Computed values

F transport along the coincidence interface of Cu(111) with TaN(0001) of WC type, N-terminated, domain-matched at 4:3 surface unit cells, 30° twist, TaN carrying strains of -0.6% and -0.6% by r²SCAN (remark: this method missed its lab check; an idealized interface; some host atoms leave their sites in the lowest form) -> migration barrier of the interstitial F (along [-101]) 0.15 eV, migration barrier of the interstitial F (along [1-21]) 0.15 eV
F diffusion along the coincidence interface of Rh(111) with two sheets of graphene, supercell with 13:16 surface unit cells, rotation angle 13.9°, in-plane strains in graphene of -1.6% and -1.6% by RPBE+D4 (remark: the same calculation in r2SCAN missed its lab check; an idealized interface; its electronic state is unsure; its dispersion energy is unsure) -> migration barrier of the interstitial F (along [-101]) 0.45 eV, migration barrier of the interstitial F (along [1-21]) 0.45 eV
F diffusion along the coincidence interface of Ru(0001) with Si-terminated 3C-SiC(111), domain-matched at 4:3 surface unit cells, 30° twist, SiC carrying strains of 1.4% and 1.4% by PBEsol (remark: the same calculation in r2SCAN missed its lab check; an idealized interface) -> migration barrier of the interstitial F (along [2-1-10]) 0.58 eV, migration barrier of the interstitial F (along [01-10]) 0.58 eV